Computed values

Q: What does LAK on r2SCAN geometries give for a Zn atom (bonded to 4 O; to 5 O without the defect; 3.50 Å from the defect) at an O vacancy (charge 0; the missing O was bonded to 1 In, 1 Ga and 2 Zn; nearest metals Ga at 1.5 Å, Zn at 1.7 Å, In at 2.3 Å, Zn at 2.6 Å and Zn at 3.3 Å) in amorphous-phase InGaZnO<sub>4</sub> (remark: such values missed their lab check; a learned potential made the glass)?
A: The C_Q (e²qQ/h) of ⁶⁷Zn is -29.5 MHz.